With GGA-PBEsol, we obtain for Rh substituting for Co in Co2FeSi [Fm-3m] (1 in 16) a substitutional energy of 0.10 eV.
Calculations on the Fe-Pt compound FePt<sub>2</sub> [I4/mmm] with PBEsol+SOC yield a magnetic moment per atom of 1.15 μB per atom.
Calculations on the (010) surface of BaAg2AlSe4 [I222] (10.7 Å film) with r2SCAN meta-GGA yield a DOS within ~0.2 eV of E<sub>F</sub> of 0.415 states/eV per atom.
With HSE06 hybrid DFT, we obtain for the (0 0 1) surface of Pd-Au-Al compound Pd<sub>5</sub>AuAl<sub>6</sub> [P2/m] (thickness t = 6.5 Å) (remark: doubtful: it includes the strain energy of another functional's geometry) a surface energy σ of 1.33 J m-2.